DFT results

We ran HSE06 on La2O3 (Pnma) and found that its theoretical smallest direct gap is 4.118 eV. When La2O3 (C-form, Ia-3) is measured, the optical gap is 5.6 eV (film, onset of strong absorption, UV absorption edge).

We ran DD-PBE0 on C20H10F8O4 (P-1) and found that its theoretical smallest direct gap is 4.973 eV.

When C28H12F4N4O2S2 (P-1) is calculated with rVV10, the theoretical smallest direct gap is 0.285 eV.

We ran DD-r²SCANH on Al2SnSe (I-42d) and found that its theoretical smallest direct gap is 1.694 eV.